Calculations on a neutral O vacancy (site 2 of 3) in Ti3GeO8 (space group Cmmm) (24-atom cell) with hybrid DFT (HSE06) yield a calculated widest gap near the Fermi level of 3.051 eV and a calculated gap between filled and empty levels of 0.184 eV. With DFT-PBEsol, we obtain for Pb5S2SeTe2 (space group C2, no. 5) a calculated widest gap near the Fermi level of 0.204 eV and a calculated gap between filled and empty levels of 0.204 eV. With ωB97X, we obtain for potassium fluoride (space group Pm-3m, no. 221) a calculated widest gap near the Fermi level of 14.00 eV and a calculated gap between filled and empty levels of 14.00 eV. As measured, KF (NaCl structure, Fm-3m) has a band gap of 11.0 eV (approximate value). Calculations on N substituting for O (site 3 of 3) in Ca2NiWO6 (space group P21/c) (1 in 24) with hybrid DFT (HSE06) yield a calculated widest gap near the Fermi level of 1.414 eV, a calculated gap between filled and empty levels of 1.414 eV, a net spin moment of the cell of 7 μB and a largest spin moment on one atom of 1.748 μB. Calculations on calcium substituting for barium in cubic barium difluoride (1/8 substitution) with hybrid DFT (HSE06) yield a calculated widest gap near the Fermi level of 8.290 eV and a calculated gap between filled and empty levels of 8.290 eV. In the lab, undoped BaF2 (Fm-3m) shows a band gap of 10.59 eV. Calculations on sulfur substituting for selenium in In2AgPSe2 (space group I-4m2, no. 119) (1/10 substitution) with HSE12 yield a calculated widest gap near the Fermi level of 1.191 eV and a calculated gap between filled and empty levels of 1.191 eV. Calculations on langasite-type Mn3Pb3P2TeO14 with hybrid DFT (HSE06) (remark: not the ground state) yield a calculated widest gap near the Fermi level of 3.479 eV, a calculated gap between filled and empty levels of 3.479 eV and a largest spin moment on one atom of 4.289 μB. Calculations on a neutral germanium vacancy in cristobalite-type germanium(IV) oxide (space group P41212, no. 92) (simulation box of 24 atoms) with hybrid DFT (HSE06) yield a calculated widest gap near the Fermi level of 2.713 eV, a calculated gap between filled and empty levels of 2.713 eV, a net spin moment of the cell of 4 μB and a largest spin moment on one atom of 0.875 μB. Measurements on undoped GeO2 (rutile, P42/mnm) find an optical gap of 5.35 eV (direct-allowed transition). With hybrid DFT (HSE06), we obtain for the neutral argon interstitial in Ag3Rb2FrSb2 (space group R-3m, no. 166) (simulation box of 32 atoms) a calculated widest gap near the Fermi level of 1.520 eV and a calculated gap between filled and empty levels of 1.520 eV. Calculations on MgZnO2 (space group P63mc) with hybrid DFT (HSE06) yield a calculated widest gap near the Fermi level of 3.444 eV and a calculated gap between filled and empty levels of 3.444 eV. Measurements on Mg0.5Zn0.5O (alloy) find a band gap of 4.5 eV (film). With hybrid DFT (HSE06), we obtain for bromine substituting for chlorine (1-fold site) in PtTeCl2 (space group P21/m, no. 11) (1/16 substitution) a calculated widest gap near the Fermi level of 2.141 eV and a calculated gap between filled and empty levels of 2.141 eV. Calculations on a sheet of Ge2SnF8 with HISS yield a calculated widest gap near the Fermi level of 5.735 eV and a calculated gap between filled and empty levels of 5.735 eV. With evGW@r2SCAN, we obtain for a neutral aluminum antisite on the indium site (site 3 of 3) in AlGa4In3As8 (space group Amm2, no. 38) (simulation box of 32 atoms) a calculated widest gap near the Fermi level of 1.081 eV and a calculated gap between filled and empty levels of 1.081 eV. With r2SCAN+D3(BJ), we obtain for YAM (yttrium aluminium monoclinic) a calculated widest gap near the Fermi level of 5.075 eV and a calculated gap between filled and empty levels of 5.075 eV. With r2SCAN0, we obtain for arsenic substituting for indium in chalcopyrite copper indium disulfide (space group I-42d, no. 122) (1/8 substitution) a calculated widest gap near the Fermi level of 2.007 eV and a calculated gap between filled and empty levels of 2.007 eV. Experiment gives undoped CuInS2 (tetragonal, I-42d) a band gap of 1.5 eV (direct). With B1WC, we obtain for ilmenite-type zinc metagermanate a calculated widest gap near the Fermi level of 4.086 eV and a calculated gap between filled and empty levels of 4.086 eV. With hybrid DFT (HSE06), we obtain for ruthenium substituting for tantalum in M-type gadolinium orthotantalate (space group C2/c, no. 15) (1/4 substitution) (remark: doubtful) a calculated widest gap near the Fermi level of 2.377 eV. Calculations on molybdenum trichloride oxide (space group C2, no. 5) with hybrid DFT (HSE06) (remark: doubtful) yield a calculated widest gap near the Fermi level of 1.793 eV. With PBE0, we obtain for a neutral Ga vacancy (site 1 of 5) in Ga7AlP8 (space group Pm) (32-atom cell) a calculated widest gap near the Fermi level of 1.409 eV, a net spin moment of the cell of 3 μB and a largest spin moment on one atom of 0.398 μB. Calculations on lead substituting for indium (site 2 of 6) in AlIn6P7 (space group R3m, no. 160) (1/18 substitution) with DFT-PBEsol (remark: doubtful: it relaxed to a cell whose proportions differ from the given one's by over 8%) yield a calculated widest gap near the Fermi level of 0.399 eV and a calculated gap between filled and empty levels of 0.000 eV. Calculations on magnesium substituting for tungsten in AlWO4 (space group C2/m, no. 12) (Mg doping level: 25%) with hybrid DFT (HSE06) yield a calculated widest gap near the Fermi level of 0.493 eV, a calculated gap between filled and empty levels of 0.493 eV, a net spin moment of the cell of 0.000 μB and a largest spin moment on one atom of 0.001 μB. Calculations on a neutral silicon antisite on the tin site in GeSi3C3Sn (space group C2, no. 5) (simulation box of 32 atoms) with hybrid DFT (HSE06) yield a calculated widest gap near the Fermi level of 0.898 eV and a calculated gap between filled and empty levels of 0.898 eV. With DFT (r2SCAN), we obtain for a neutral magnesium vacancy in HgCd2MgS4 (space group Pm, no. 6) (simulation box of 32 atoms) a calculated widest gap near the Fermi level of 1.594 eV and a calculated gap between filled and empty levels of 0.000 eV. With HSE06+SOC, we obtain for a neutral yttrium antisite on the lithium site in YLiCs2I6 (space group Fm-3m, no. 225) (simulation box of 40 atoms) a calculated widest gap near the Fermi level of 2.913 eV, a net spin moment of the cell of 1.997 μB, a largest spin moment on one atom of 0.550 μB and a largest orbital moment on one atom, in size of 0.289 μB.